Task: estimate the B2GP-PLYP-D3(BJ)//ωB97X-D3(BJ) result for dissociative electron capture by YO to give Y + O⁻ in the gas phase (remark: not checked against measurements; an atom's spin-orbit lowering may be too small).
Answer: thermochemical threshold at 0 K 5.84 eV

Q: What does PBE0-D3(BJ)//ωB97X-D3(BJ) give for the fragmentation of gaseous B(GeH3)Cl2 into BCl2 and GeH3⁻ upon electron capture (remark: not checked against measurements)?
A: The thermochemical threshold at 0 K is 1.80 eV.

Q: What does PBE0-D3(BJ)//ωB97X-D3(BJ) give for the gas-phase dissociative electron attachment e⁻ + Rh(CO)3(NO) → Rh(CO)3⁻ + NO (remark: not checked against measurements)?
A: The thermochemical threshold at 0 K is -0.87 eV.

Task: estimate the r2SCAN-D4//ωB97X-D3(BJ) result for the gas-phase ion-pair formation e⁻ + Ru(N2) → Ru⁻ + N2⁺ + e⁻ (remark: not checked against measurements; an atom's spin-orbit lowering may be too small).
Answer: thermochemical threshold at 0 K 15.68 eV

Q: What does ωB97M-V//ωB97X-D3(BJ) give for the gas-phase dissociative electron attachment e⁻ + GeCl2(NH2)2 → GeCl(NH2)2 + Cl⁻ (remark: not checked against measurements)?
A: The thermochemical threshold at 0 K is 0.53 eV.

Task: estimate the CCSD(T)//ωB97X-D3(BJ) result for the gas-phase dissociative ionization e⁻ + SiMe3Et → SiMe3⁺ + C2H5 + 2 e⁻ (remark: not checked against measurements).
Answer: thermochemical threshold at 0 K 10.03 eV

Task: estimate the B2GP-PLYP-D3(BJ)//ωB97X-D3(BJ) result for Cl atom elimination from BOCl upon gas-phase electron capture to leave the BO⁻ anion (remark: not checked against measurements).
Answer: thermochemical threshold at 0 K 2.65 eV

Q: What does ωB97M-V//ωB97X-D3(BJ) give for the HfCl(OH)⁺ + Cl + 2e⁻ channel in electron ionization of gaseous HfCl2(OH) (remark: not checked against measurements)?
A: The thermochemical threshold at 0 K is 12.22 eV.

Q: What does B2GP-PLYP-D3(BJ)//ωB97X-D3(BJ) give for the gas-phase dissociative ionization e⁻ + SiI(OMe)3 → Si(OMe)3⁺ + I + 2 e⁻ (remark: not checked against measurements)?
A: The thermochemical threshold at 0 K is 9.58 eV.

Task: estimate the PBE0-D3(BJ)//ωB97X-D3(BJ) result for the electron-induced dipolar dissociation of gaseous C2F5 into F⁻ and C2F4⁺ (parent molecule: pentafluoroethyl radical) (remark: not checked against measurements).
Answer: thermochemical threshold at 0 K 9.63 eV

Task: estimate the CCSD(T)//ωB97X-D3(BJ) result for the gas-phase dissociative electron attachment e⁻ + SnH2Me2 → SnHMe2⁻ + H (remark: not checked against measurements).
Answer: thermochemical threshold at 0 K 1.60 eV

Q: What does B2GP-PLYP-D3(BJ)//ωB97X-D3(BJ) give for the polar dissociation of an isolated La(SH)3 molecule to La(SH)2⁺ and SH⁻ by electron impact (remark: not checked against measurements)?
A: The thermochemical threshold at 0 K is 7.44 eV.

Q: What does ωB97M-V//ωB97X-D3(BJ) give for the CoCl(C2H4)⁺ + Cl + 2e⁻ channel in electron ionization of gaseous CoCl2(C2H4) (remark: not checked against measurements)?
A: The thermochemical threshold at 0 K is 11.22 eV.

Task: estimate the PBE0-D3(BJ)//ωB97X-D3(BJ) result for the gas-phase dissociative ionization e⁻ + Ru(CO)2(PMe3) → Ru(CO)(PMe3)⁺ + CO + 2 e⁻ (remark: not checked against measurements).
Answer: thermochemical threshold at 0 K 7.81 eV

Q: What does B2GP-PLYP-D3(BJ)//ωB97X-D3(BJ) give for the gas-phase dissociative ionization e⁻ + CF3CH=CHCF3 → CF3CHCCF3⁺ + H + 2 e⁻ (parent molecule: (E)-1,1,1,4,4,4-hexafluoro-2-butene) (remark: this method's mean absolute error is over its lab check's limit)?
A: The thermochemical threshold at 0 K is 14.68 eV.

Task: estimate the PBE0-D3(BJ)//ωB97X-D3(BJ) result for the gas-phase dissociative electron attachment e⁻ + SnMe(OMe)3 → SnMe(OMe)2⁻ + OCH3 (remark: not checked against measurements).
Answer: thermochemical threshold at 0 K 0.74 eV

Q: What does ωB97M-V//ωB97X-D3(BJ) give for the gas-phase ion-pair formation e⁻ + MgCl(NEt2) → Mg(NEt2)⁺ (rearranged) + Cl⁻ + e⁻ (remark: not checked against measurements)?
A: The thermochemical threshold at 0 K is 7.89 eV.

Task: estimate the ωB97M-V//ωB97X-D3(BJ) result for the gas-phase dissociative electron attachment e⁻ + RhMe(CO)2 → Rh(CO)2⁻ + CH3 (remark: not checked against measurements).
Answer: thermochemical threshold at 0 K 0.46 eV

Task: estimate the B2GP-PLYP-D3(BJ)//ωB97X-D3(BJ) result for the gas-phase dissociative ionization e⁻ + Rh(acac)(CO) → Rh(CO)⁺ + acac + 2 e⁻ (acac: acetylacetonato) (remark: not checked against measurements).
Answer: thermochemical threshold at 0 K 11.47 eV

Q: What does PBE0-D3(BJ)//ωB97X-D3(BJ) give for the gas-phase dissociative ionization e⁻ + Mo(allyl)3 → Mo(allyl)2⁺ + allyl + 2 e⁻ (remark: not checked against measurements)?
A: The thermochemical threshold at 0 K is 8.75 eV.

Task: estimate the CCSD(T)//ωB97X-D3(BJ) result for the EI fragmentation HfCl2(NH3) + e⁻ → [NH3]⁺ + HfCl2 + 2e⁻ (gas phase) (remark: not checked against measurements; spin-contaminated).
Answer: thermochemical threshold at 0 K 10.90 eV

Task: estimate the ωB97M-V//ωB97X-D3(BJ) result for the gas-phase dissociative electron attachment e⁻ + GeMe3(CF3) → GeMe2(CF3)⁻ + CH3 (remark: not checked against measurements).
Answer: thermochemical threshold at 0 K 1.40 eV

Task: estimate the PBE0-D3(BJ)//ωB97X-D3(BJ) result for the gas-phase dissociative ionization e⁻ + SnH3(tBu) → SnH2(tBu)⁺ + H + 2 e⁻ (remark: not checked against measurements).
Answer: thermochemical threshold at 0 K 9.90 eV

Task: estimate the PBE0-D3(BJ)//ωB97X-D3(BJ) result for the gas-phase dissociative electron attachment e⁻ + SiH3(OtBu) → SiH3 + OtBu⁻ (remark: not checked against measurements).
Answer: thermochemical threshold at 0 K 2.81 eV

Q: What does B2GP-PLYP-D3(BJ)//ωB97X-D3(BJ) give for the gas-phase dissociative electron attachment e⁻ + Sn(NHMe)4 → Sn(NHMe)3 + NHMe⁻ (remark: not checked against measurements)?
A: The thermochemical threshold at 0 K is 2.34 eV.

Task: estimate the ωB97M-V//ωB97X-D3(BJ) result for the gas-phase dissociative electron attachment e⁻ + GaMeBr2 → GaMeBr⁻ + Br (remark: not checked against measurements).
Answer: thermochemical threshold at 0 K 1.69 eV

Q: What does PBE0-D3(BJ)//ωB97X-D3(BJ) give for the gas-phase dissociative ionization e⁻ + GaMe2(Me-amd) → GaMe2 + Me-amd⁺ (rearranged) + 2 e⁻ (Me-amd: N,N'-dimethylacetamidinato) (remark: not checked against measurements)?
A: The thermochemical threshold at 0 K is 12.23 eV.

Q: What does r2SCAN-D4//ωB97X-D3(BJ) give for the polar dissociation of an isolated Hf(NCO)3 molecule to Hf(NCO)2⁺ and NCO⁻ by electron impact (remark: not checked against measurements)?
A: The thermochemical threshold at 0 K is 9.00 eV.

Task: estimate the PBE0-D3(BJ)//ωB97X-D3(BJ) result for the dipolar dissociation (DD) channel e⁻ + HC3N → [CHCC]⁻ + N⁺ + e⁻ (gas phase) (parent molecule: cyanoacetylene) (remark: not checked against measurements; a ground state's spin is unsure).
Answer: thermochemical threshold at 0 K 21.01 eV

Task: estimate the PBE0-D3(BJ)//ωB97X-D3(BJ) result for the gas-phase dissociative ionization e⁻ + RhH(CO)3 → RhH(CO)2⁺ + CO + 2 e⁻ (remark: not checked against measurements).
Answer: thermochemical threshold at 0 K 9.65 eV

Q: What does CCSD(T)//ωB97X-D3(BJ) give for the gas-phase ion-pair formation e⁻ + Al(vinyl)Cl2 → Al(vinyl)Cl⁺ + Cl⁻ + e⁻ (remark: not checked against measurements)?
A: The thermochemical threshold at 0 K is 8.60 eV.

Q: What does r2SCAN-D4//ωB97X-D3(BJ) give for the gas-phase dissociative electron attachment e⁻ + Si(CH2Ph)(OMe)3 → Si(CH2Ph)(OMe)2⁻ + OCH3 (remark: not checked against measurements)?
A: The thermochemical threshold at 0 K is 3.58 eV.